Computed values

scalar-relativistic r2SCAN gives an isolated pair of neutral Cd and W atoms (lowest electronic state found, positive if the W end is positive) a dipole moment μ at an interatomic distance of 2.6 Å of 0.30 D.
ωB97M-V without VV10//ωB97X-D3(BJ) gives gaseous IrCp(C2H4)(CO) (name: carbonyl(cyclopentadienyl)(ethylene)iridium) a dipole moment of 2.84 D.
PBE0-D3(BJ) gives gaseous Zr(iBu)(NMe2)3 a dipole moment of 1.65 D, an orbital energy of the HOMO of -5.89 eV, a calculated ε_LUMO − ε_HOMO of 5.57 eV, a zero-point vibrational energy (ZPVE) of 954.7 kJ/mol, a standard entropy S° at 298 K of 646 J/(mol K) and a harmonic vibrational frequency of the most intense IR band of 2967 cm^-1.
scalar-relativistic r2SCAN predicts that a pair of neutral P and Ti atoms in vacuum (lowest-lying state found, taken as positive with the positive pole at Ti) has a dipole moment μ at an interatomic distance of 1.6 Å of 2.67 D, a dipole moment μ at an interatomic distance of 1.8 Å of 4.08 D and a dipole moment μ at an interatomic distance of 2 Å of 5.25 D.
PBE0-D3(BJ) predicts that gaseous CrO2(NH2)2 has a dipole moment of 3.04 D, an orbital energy of the HOMO of -7.38 eV, a calculated ε_LUMO − ε_HOMO of 4.57 eV, a zero-point vibrational energy (ZPVE) of 151.3 kJ/mol, a standard entropy S° at 298 K of 340 J/(mol K) and a harmonic vibrational frequency of the most intense IR band of 177 cm^-1.
scalar-relativistic r2SCAN gives a pair of neutral Si and Co atoms in vacuum (lowest-lying state found, taken as positive with the positive pole at Co) a dipole moment μ at an interatomic distance of 1.1 Å of -1.53 D, a dipole moment μ at an interatomic distance of 1.2 Å of -1.00 D, a dipole moment μ at an interatomic distance of 1.3 Å of -0.39 D, a dipole moment μ at an interatomic distance of 1.4 Å of 0.16 D, a dipole moment μ at an interatomic distance of 1.5 Å of 0.22 D and a dipole moment μ at an interatomic distance of 1.6 Å of 0.50 D.
PBE0-D3(BJ) gives gaseous [GaMe2Cl]2 a dipole moment of 0.01 D, an orbital energy of the HOMO of -7.68 eV, a calculated ε_LUMO − ε_HOMO of 7.24 eV, a zero-point vibrational energy (ZPVE) of 387.3 kJ/mol, a standard entropy S° at 298 K of 531 J/(mol K) and a harmonic vibrational frequency of the most intense IR band of 778 cm^-1.
PBE0-D3(BJ) gives gaseous Al(CH3CH2CH2CH2)(CH3)2 an electric dipole moment of 0.90 D, an E(HOMO) of -6.97 eV, a calculated HOMO–LUMO separation of 6.67 eV, a zero-point vibrational energy (ZPVE) of 505.6 kJ/mol and a standard entropy S° at 298 K of 436 J/(mol K).
PBE0-D3(BJ) gives gaseous SiF4(PH3) a dipole moment of 1.25 D, an orbital energy of the HOMO of -8.09 eV, a calculated ε_LUMO − ε_HOMO of 7.62 eV, a zero-point vibrational energy (ZPVE) of 98.1 kJ/mol, a standard entropy S° at 298 K of 402 J/(mol K) and a harmonic vibrational frequency of the most intense IR band of 1026 cm^-1.
scalar-relativistic r2SCAN predicts that an isolated pair of neutral Ba and Hf atoms (lowest electronic state found, positive if the Hf end is positive) has a dipole moment μ at an interatomic distance of 2.6 Å of -5.96 D.
PBE0-D3(BJ) predicts that gaseous GaMe2(OPh) has a dipole moment of 2.51 D, an orbital energy of the HOMO of -6.22 eV, a calculated ε_LUMO − ε_HOMO of 5.55 eV, a zero-point vibrational energy (ZPVE) of 437.0 kJ/mol, a standard entropy S° at 298 K of 460 J/(mol K) and a harmonic vibrational frequency of the most intense IR band of 1310 cm^-1.
ωB97M-V without VV10//ωB97X-D3(BJ) gives gaseous MoCl(CO) (name: carbonylchloromolybdenum) a dipole moment of 3.42 D.
scalar-relativistic r2SCAN predicts that a pair of neutral He and Hf atoms in vacuum (lowest-lying state found, taken as positive with the positive pole at Hf) has a dipole moment μ at an interatomic distance of 1.4 Å of -0.35 D, a dipole moment μ at an interatomic distance of 1.5 Å of -0.62 D, a dipole moment μ at an interatomic distance of 1.6 Å of -0.84 D, a dipole moment μ at an interatomic distance of 1.8 Å of -1.08 D, a dipole moment μ at an interatomic distance of 2 Å of -1.11 D and a dipole moment μ at an interatomic distance of 2.2 Å of -1.00 D.
scalar-relativistic r2SCAN predicts that an isolated pair of neutral He and Ru atoms (lowest electronic state found, positive if the Ru end is positive) has a dipole moment μ at an interatomic distance of 2.2 Å of -1.29 D, a dipole moment μ at an interatomic distance of 2.4 Å of -0.97 D, a dipole moment μ at an interatomic distance of 2.6 Å of -0.72 D, a dipole moment μ at an interatomic distance of 2.8 Å of -0.51 D and a dipole moment μ at an interatomic distance of 3 Å of -0.36 D.
PBE0-D3(BJ) gives gaseous WOF4(PH3) a dipole moment of 3.99 D, an orbital energy of the HOMO of -9.14 eV, a calculated ε_LUMO − ε_HOMO of 5.83 eV, a zero-point vibrational energy (ZPVE) of 102.8 kJ/mol, a standard entropy S° at 298 K of 431 J/(mol K) and a harmonic vibrational frequency of the most intense IR band of 676 cm^-1.
scalar-relativistic r2SCAN predicts that an isolated pair of neutral Rh and Cd atoms (lowest electronic state found, positive if the Cd end is positive) has a dipole moment μ at an interatomic distance of 0.8 Å of -1.41 D, a dipole moment μ at an interatomic distance of 0.9 Å of -2.04 D, a dipole moment μ at an interatomic distance of 1 Å of -2.26 D, a dipole moment μ at an interatomic distance of 1.1 Å of -1.63 D, a dipole moment μ at an interatomic distance of 1.2 Å of -1.56 D and a dipole moment μ at an interatomic distance of 1.3 Å of -1.11 D.
ωB97M-V without VV10//ωB97X-D3(BJ) predicts that gaseous Mo(NtBu) (name: (tert-butylimido)molybdenum) (remark: a ground state's spin is unsure) has a dipole moment of 0.58 D.
ωB97M-V without VV10//ωB97X-D3(BJ) predicts that gaseous ZnF(OH) (name: fluoro(hydroxo)zinc) has a dipole moment of 1.94 D.
ωB97M-V without VV10//ωB97X-D3(BJ) predicts that gaseous Ti(OtBu)3 (name: tris(tert-butoxo)titanium) has a dipole moment of 1.19 D.
rev-vdW-DF2 gives gaseous Ni(C4H11NO)(acac)2 (C4H11NO has SMILES CN(C)CCO) (from the crystal with space group P-1, 2 formula units per primitive cell) a dipole moment of 2.73 D, a lowest harmonic frequency of 21 cm^-1, an average Ni–O bond length of 2.045 angstrom and an average Ni–N bond length of 2.159 angstrom.
scalar-relativistic r2SCAN predicts that a pair of neutral Ti and V atoms in vacuum (lowest-lying state found, taken as positive with the positive pole at V) has a dipole moment μ at an interatomic distance of 0.5 Å of 0.59 D, a dipole moment μ at an interatomic distance of 0.6 Å of -1.55 D, a dipole moment μ at an interatomic distance of 0.7 Å of -2.01 D, a dipole moment μ at an interatomic distance of 0.8 Å of -0.30 D, a dipole moment μ at an interatomic distance of 0.9 Å of 0.29 D and a dipole moment μ at an interatomic distance of 1 Å of 0.27 D.
PBE0-D3(BJ) gives gaseous Mo(iPrCp)2H2 a dipole moment of 1.00 D, an orbital energy of the HOMO of -4.84 eV, a calculated ε_LUMO − ε_HOMO of 4.55 eV, a zero-point vibrational energy (ZPVE) of 930.6 kJ/mol, a standard entropy S° at 298 K of 550 J/(mol K) and a harmonic vibrational frequency of the most intense IR band of 3126 cm^-1.
PBE0-D3(BJ) gives gaseous WCl4(NH2)2 a dipole moment of 0.00 D, an orbital energy of the HOMO of -8.36 eV, a calculated ε_LUMO − ε_HOMO of 4.17 eV, a zero-point vibrational energy (ZPVE) of 154.8 kJ/mol, a standard entropy S° at 298 K of 423 J/(mol K) and a harmonic vibrational frequency of the most intense IR band of 366 cm^-1.
scalar-relativistic r2SCAN predicts that a pair of neutral C and Xe atoms in vacuum (lowest-lying state found, taken as positive with the positive pole at Xe) has a dipole moment μ at an interatomic distance of 0.45 Å of 2.59 D, a dipole moment μ at an interatomic distance of 0.5 Å of 3.02 D, a dipole moment μ at an interatomic distance of 0.6 Å of -1.79 D, a dipole moment μ at an interatomic distance of 0.7 Å of -2.03 D, a dipole moment μ at an interatomic distance of 0.8 Å of -2.11 D and a dipole moment μ at an interatomic distance of 0.9 Å of -0.83 D.
ωB97M-V without VV10//ωB97X-D3(BJ) gives gaseous HfCp(OH) (name: (cyclopentadienyl)(hydroxo)hafnium) (remark: spin-contaminated) a dipole moment of 0.41 D.
scalar-relativistic r2SCAN predicts that an isolated pair of neutral Be and Hf atoms (lowest electronic state found, positive if the Hf end is positive) has a dipole moment μ at an interatomic distance of 0.15 Å of -0.01 D, a dipole moment μ at an interatomic distance of 0.2 Å of 0.01 D, a dipole moment μ at an interatomic distance of 0.25 Å of 0.09 D, a dipole moment μ at an interatomic distance of 0.3 Å of 0.01 D, a dipole moment μ at an interatomic distance of 0.35 Å of 0.42 D and a dipole moment μ at an interatomic distance of 0.4 Å of 0.60 D.
PBE0-D3(BJ) gives gaseous Hf(CH3O)(MeCp)2(CH3) an electric dipole moment of 2.04 D, an E(HOMO) of -6.30 eV, a calculated HOMO–LUMO separation of 6.01 eV, a zero-point vibrational energy (ZPVE) of 790.4 kJ/mol and a standard entropy S° at 298 K of 582 J/(mol K).
scalar-relativistic r2SCAN gives a pair of neutral Mg and W atoms in vacuum (lowest-lying state found, taken as positive with the positive pole at W) a dipole moment μ at an interatomic distance of 0.25 Å of 2.13 D, a dipole moment μ at an interatomic distance of 0.3 Å of -0.16 D, a dipole moment μ at an interatomic distance of 0.35 Å of -0.62 D, a dipole moment μ at an interatomic distance of 0.4 Å of -1.23 D, a dipole moment μ at an interatomic distance of 0.45 Å of -2.35 D and a dipole moment μ at an interatomic distance of 0.5 Å of 2.62 D.
rev-vdW-DF2 gives gaseous Ti(C5H5)2(OMe)Cl (from the crystal with space group Pbca, 8 formula units per primitive cell) a dipole moment of 3.24 D, an average Ti–Cl bond length of 2.358 angstrom, an average Ti–O bond length of 1.856 angstrom and an average Ti–C bond length of 2.420 angstrom.
ωB97M-V without VV10//ωB97X-D3(BJ) predicts that gaseous Mo(CO)(PMe3) (name: carbonyl(trimethylphosphine)molybdenum) has a dipole moment of 5.03 D.
PBE0-D3(BJ) gives gaseous GaF3(OMe2) a dipole moment of 5.91 D, an orbital energy of the HOMO of -9.82 eV, a calculated ε_LUMO − ε_HOMO of 9.02 eV, a zero-point vibrational energy (ZPVE) of 233.2 kJ/mol, a standard entropy S° at 298 K of 413 J/(mol K) and a harmonic vibrational frequency of the most intense IR band of 698 cm^-1.
ωB97M-V without VV10//ωB97X-D3(BJ) predicts that gaseous TaCl4(StBu) (name: (tert-butanethiolato)tetrachlorotantalum) has a dipole moment of 3.51 D.